Calculated properties

Task: estimate the r2SCAN result for O at the Rh/TaN coincidence phase boundary, (111) plane of Rh against the N-terminated (0001) plane of WC-type TaN (most energetically favourable site, 1 impurity atom per 1.00 nm², cell matching 16:13, misorientation 13.9°, strain on TaN 1.5%/1.5%) (remark: an idealized interface, with no sites tried inside the TaN).
Answer: solute-to-nearest-Rh distance for the O solute 1.96 Å, solute-to-nearest-N distance for the O solute 2.58 Å, Bader charge on the O solute atom -0.79 e and Voronoi volume VV of solute O 12.4 Å^3